Computed values

orthorhombic Cs1 H1 O1 (space group Cmc21, No. 36), +1.5% biaxial strain in the (001) plane | DFT-LDA (remark: without LO-TO splitting) | highest Γ-point phonon frequency: 2893 cm⁻¹
trigonal Re1 S3 Se1 Ti1 (space group P3m1, No. 156) | rVV10 (remark: without LO-TO splitting) | highest Γ-point phonon frequency: 382 cm⁻¹